Computed values

Ge(110) with a full layer of H, one on each top Ge atom, etch step Br2(g) → Br (held as an anion, near the surface but with no covalent bond to it) + Br (on the site's own Ge and its neighbour Ge), with the surface's Ge-Ge parted (the first reaction of Br2 near the Ge-Ge back bond of (*Ge)(*GeH)2GeBr), surface unit cell of 1.36 nm² by HSE06-D3(BJ)//r²SCAN+rVV10 with a ωB97M-V cluster correction (remark: r2SCAN+rVV10 missed its lab check on barriers; a lower path may exist; another bond may react more easily) => intrinsic activation energy (relative to the adsorbed reactant) 1.33 eV, ETS − E_separated reactants 1.04 eV, reverse activation energy 0.44 eV, overall barrier height, max(Ej − Ei) for state j after state i 1.33 eV
wurtzite GaN (P63mc), Li on Ga's site next to Mn on Ga's site, charge 0, spin 1, about Cs symmetry, nucleus: Mn with 4 N at 1.71 to 1.84 Å, part of the defect and with the most spin by r²SCAN on HSE06 geometries (remark: not checked against measurements; the sign means little, as η is near 1) => manganese-55 quadrupolar coupling constant 15.3 MHz